## GaN (P6_3mc), Na substituting for Ga at an undissociated basal screw dislocation, Burgers vector 1/3⟨11-20⟩, line along ⟨11-20⟩, core structure: shuffle set, in the middle of a six-membered ring, one defect per 12.7 Å of line
r²SCAN results
remark: not checked against measurements
0/-1 charge-state transition energy at the dislocation core, referenced to the bulk valence band edge: 0.67 eV
-1/-2 charge-state transition energy at the dislocation core, referenced to the bulk valence band edge: 1.13 eV
+1/0 charge-state transition energy in the bulk crystal, away from the dislocation, referenced to the bulk valence band edge: 0.10 eV
0/-1 charge-state transition energy in the bulk crystal, away from the dislocation, referenced to the bulk valence band edge: 0.45 eV
-1/-2 charge-state transition energy in the bulk crystal, away from the dislocation, referenced to the bulk valence band edge: 0.88 eV